1. Mg2HfZrO6 (space group P4/mmm): r2SCAN theoretical bandgap 1.44 eV
2. Au<sub>2</sub>In<sub>3</sub> (space group C2/m), at a pressure of 0.5 GPa: PBEsol cell volume per atom 22.7 Å3/atom
3. Ag<sub>2</sub>CuSn (space group Pmm2), -1.6% (001) biaxial strain: PET-OMAD-S (machine-learned potential) cell volume per atom 16.6 Å3/atom
4. PtGe (space group F-43m), fixed SnGe cell: PBEsol (remark: without LO-TO splitting) highest phonon wavenumber at q = 0 (without LO–TO splitting) 121 1/cm
5. ordered SrHf<sub>0.5</sub>Ti<sub>0.5</sub>O<sub>3</sub> (space group Pmm2), +1.2% (001) biaxial strain: PBEsol strain energy E<sub>s</sub> 3.823 meV per atom, mean in-plane stress σ<sub>∥</sub> (positive = tensile) 4.166 GPa
6. CoPd (space group Pmmn): PET-OMat-S (machine-learned potential) cell volume per atom 13.3 Å3/atom
7. PdNiGeSi (space group Pm): optB86b-vdW density of states N(E) averaged over approximately E<sub>F</sub> ± 0.2 eV 0.293 states/eV per atom
8. ordered MoSSe<sub>0.25</sub>Te<sub>0.75</sub> (space group P3m1), +4.5% [11-20]/[1-100] shear strain: PBE+D3(BJ) average nearest-neighbor distance 2.505 angstrom, minimum first-shell distance around Se 2.520 angstrom, maximum distance from Se to its first-shell neighbors 2.555 angstrom
9. Si<sub>3</sub>As<sub>4</sub> (space group P31c): HSEsol theoretical smallest direct gap 0.696 eV
10. BAl<sub>2</sub>As<sub>3</sub> (space group P3m1): PBEsol C<sub>33</sub> 193.1 GPa, C<sub>44</sub> 40.09 GPa
11. ZrSiN2O (space group Cc), on the lattice of GeSiN2O: PBE theoretical bandgap 3.22 eV
12. GaB<sub>5</sub>N<sub>3</sub>Sb<sub>3</sub> (space group C2), at a pressure of 1.5 GPa: PBE+D3(BJ) lattice constant a 8.839 angstrom, b-axis lattice constant 5.051 angstrom, lattice parameter c 9.440 angstrom, mass per unit volume 4.256 g cm⁻³, average nearest-neighbor distance 1.696 angstrom, minimum first-shell distance around B 1.380 angstrom